amorphous indium gallium zinc oxide with an atomic ratio of In:Ga:Zn = 1:1:4, Zn atom (bonded to 5 O; 2.88 Å from the defect) at interstitial H (charge -1; as H on metal; nearest metals Zn at 1.7 Å, Zn at 1.8 Å, Zn at 2.2 Å, Zn at 2.7 Å and Zn at 2.9 Å) by r²SCAN (remark: not checked against measurements; a learned potential made the glass; usually not the lowest form at this charge; without the cell's charged background, about 0.2 eV higher per unit of positive charge; with the core hole its sign may differ) → initial-state contribution to the Zn 1s binding energy shift from the average over Zn atoms in the defect-free film -0.13 eV, ΔEB(Zn 1s, initial state) with respect to the same site in the defect-free cell -0.14 eV
amorphous In-Zn-O with In:Zn = 1:2, Zn atom (bonded to 5 O; 3.61 Å from the defect) at an O vacancy holding two H (charge +2; as one H on metal and a hydroxyl; the missing O was bonded to 2 In and 2 Zn; nearest metals Zn at 1.9 Å, In at 2.0 Å, In at 2.3 Å, Zn at 3.0 Å and Zn at 3.5 Å) by r²SCAN (remark: not checked against measurements; a learned potential made the glass; without the cell's charged background, about 0.2 eV higher per unit of positive charge; with the core hole its sign may differ) → initial-state contribution to the Zn 1s binding energy shift from the average over Zn atoms in the defect-free film 0.03 eV, ΔEB(Zn 1s, initial state) with respect to the same site in the defect-free cell 0.06 eV
amorphous indium gallium zinc oxide with an atomic ratio of In:Ga:Zn = 2:1:2, Zn atom (bonded to 4 O; 3.38 Å from the defect) at an O vacancy (charge 0; the missing O was bonded to 1 In, 1 Ga and 2 Zn; nearest metals Zn at 1.6 Å, Ga at 1.8 Å, Zn at 1.8 Å, In at 2.9 Å and Zn at 3.4 Å) by r²SCAN (remark: not checked against measurements; a learned potential made the glass; with the core hole its sign may differ) → initial-state contribution to the Zn 1s binding energy shift from the average over Zn atoms in the defect-free film -0.18 eV, ΔEB(Zn 1s, initial state) with respect to the same site in the defect-free cell -0.12 eV
non-crystalline InGaZnO4, Zn atom (bonded to 3 O; to 4 O without the defect; 2.55 Å from the defect) at an O vacancy holding two H (charge +2; as one H on metal and a hydroxyl; the missing O was bonded to 2 Ga and 1 Zn; nearest metals Ga at 1.8 Å, Ga at 1.9 Å, Zn at 2.5 Å, Zn at 3.9 Å and Ga at 3.9 Å) by r²SCAN (remark: not checked against measurements; a learned potential made the glass; without the cell's charged background, about 0.2 eV higher per unit of positive charge; with the core hole its sign may differ) → initial-state contribution to the Zn 1s binding energy shift from the average over Zn atoms in the defect-free film 1.20 eV, ΔEB(Zn 1s, initial state) with respect to the same site in the defect-free cell 0.85 eV
amorphous In-Zn oxide (In:Zn = 1:3), Zn atom (neighbours O at 1.93, 1.95, 1.97 and 2.16 Å; nearest metal Zn at 2.98 Å; 2.23 Å from the defect) at interstitial H (charge +1; as a hydroxyl; nearest metals Zn at 2.2 Å, Zn at 2.3 Å, In at 2.7 Å, In at 2.8 Å and Zn at 2.9 Å) by r²SCAN (remark: not checked against measurements; a learned potential made the glass; without the cell's charged background, about 0.2 eV higher per unit of positive charge; with the core hole its sign may differ) → initial-state contribution to the Zn 1s binding energy shift from the average over Zn atoms in the defect-free film 0.01 eV, ΔEB(Zn 1s, initial state) with respect to the same site in the defect-free cell 0.34 eV
amorphous In-Zn oxide (In:Zn = 1:5), Zn atom (neighbours O at 1.84, 1.87 and 1.92 Å; nearest metal Zn at 2.89 Å; 2.66 Å from the defect) at an O vacancy (charge +2; the missing O was bonded to 3 In and 2 Zn; nearest metals In at 2.5 Å, In at 2.5 Å, Zn at 2.5 Å, In at 2.6 Å and Zn at 2.7 Å) by r²SCAN (remark: not checked against measurements; a learned potential made the glass; without the cell's charged background, about 0.2 eV higher per unit of positive charge; with the core hole its sign may differ) → initial-state contribution to the Zn 1s binding energy shift from the average over Zn atoms in the defect-free film 0.78 eV, ΔEB(Zn 1s, initial state) with respect to the same site in the defect-free cell 0.98 eV
amorphous indium gallium zinc oxide with an atomic ratio of In:Ga:Zn = 1:1:2, Zn atom (bonded to 4 O; 2.57 Å from the defect) at interstitial H (charge +1; as a hydroxyl; nearest metals Ga at 2.5 Å, Zn at 2.6 Å, Zn at 2.6 Å, Ga at 2.7 Å and In at 2.7 Å) by r²SCAN (remark: not checked against measurements; a learned potential made the glass; without the cell's charged background, about 0.2 eV higher per unit of positive charge; with the core hole its sign may differ) → initial-state contribution to the Zn 1s binding energy shift from the average over Zn atoms in the defect-free film 0.23 eV, ΔEB(Zn 1s, initial state) with respect to the same site in the defect-free cell 0.21 eV
amorphous Ga-Zn oxide (Ga:Zn = 1:5), Zn atom (bonded to 3 O and 1 H; to 3 O without the defect; 1.78 Å from the defect) at interstitial H (charge -1; as H on metal; nearest metals Zn at 1.6 Å, Zn at 1.8 Å, Zn at 1.9 Å, Zn at 3.3 Å and Zn at 3.4 Å) by r²SCAN (remark: not checked against measurements; a learned potential made the glass; usually not the lowest form at this charge; without the cell's charged background, about 0.2 eV higher per unit of positive charge; with the core hole its sign may differ) → initial-state contribution to the Zn 1s binding energy shift from the average over Zn atoms in the defect-free film 0.53 eV, ΔEB(Zn 1s, initial state) with respect to the same site in the defect-free cell -0.58 eV
amorphous indium gallium zinc oxide with an atomic ratio of In:Ga:Zn = 2:1:3, Zn atom (bonded to 5 O; 2.57 Å from the defect) at interstitial H (charge -1; as a hydroxyl; nearest metals Zn at 2.5 Å, Zn at 2.5 Å, Zn at 2.6 Å, In at 2.7 Å and In at 2.7 Å) by r²SCAN (remark: not checked against measurements; a learned potential made the glass; metals trap two of the electrons, and in HSE06 such forms are almost never as stable as charge +1; includes a lasting rearrangement of the glass; without the cell's charged background, about 0.2 eV higher per unit of positive charge; with the core hole its sign may differ) → initial-state contribution to the Zn 1s binding energy shift from the average over Zn atoms in the defect-free film -0.07 eV, ΔEB(Zn 1s, initial state) with respect to the same site in the defect-free cell 0.00 eV
amorphous indium gallium zinc oxide with an atomic ratio of In:Ga:Zn = 1:2:1, Zn atom (bonded to 4 O; to 5 O without the defect; 3.51 Å from the defect) at an O vacancy (charge 0; the missing O was bonded to 1 In, 2 Ga and 1 Zn; nearest metals Ga at 1.6 Å, In at 1.6 Å, Zn at 1.9 Å, Ga at 3.2 Å and Ga at 3.2 Å) by r²SCAN (remark: not checked against measurements; a learned potential made the glass; includes a lasting rearrangement of the glass; with the core hole its sign may differ) → initial-state contribution to the Zn 1s binding energy shift from the average over Zn atoms in the defect-free film 0.04 eV, ΔEB(Zn 1s, initial state) with respect to the same site in the defect-free cell 0.16 eV
amorphous Ga-Zn-O with Ga:Zn = 1:1, Zn atom (bonded to 4 O; 3.39 Å from the defect) at an O vacancy holding one H (charge -1; as H on metal; the missing O was bonded to 3 Ga; nearest metals Ga at 1.8 Å, Ga at 1.9 Å, Ga at 2.3 Å, Zn at 3.1 Å and Zn at 3.2 Å) by r²SCAN (remark: not checked against measurements; a learned potential made the glass; metals trap two of the electrons, and in HSE06 such forms are almost never as stable as charge +1; without the cell's charged background, about 0.2 eV higher per unit of positive charge; with the core hole its sign may differ) → initial-state contribution to the Zn 1s binding energy shift from the average over Zn atoms in the defect-free film -0.22 eV, ΔEB(Zn 1s, initial state) with respect to the same site in the defect-free cell -0.16 eV
amorphous indium gallium zinc oxide with an atomic ratio of In:Ga:Zn = 5:1:6, Zn atom (bonded to 5 O; 3.88 Å from the defect) at interstitial H (charge -1; as H on metal; nearest metals Zn at 1.7 Å, Zn at 1.7 Å, Zn at 1.8 Å, In at 2.9 Å and Zn at 3.3 Å) by r²SCAN (remark: not checked against measurements; a learned potential made the glass; usually not the lowest form at this charge; includes a lasting rearrangement of the glass; without the cell's charged background, about 0.2 eV higher per unit of positive charge; with the core hole its sign may differ) → initial-state contribution to the Zn 1s binding energy shift from the average over Zn atoms in the defect-free film -0.13 eV, ΔEB(Zn 1s, initial state) with respect to the same site in the defect-free cell -0.17 eV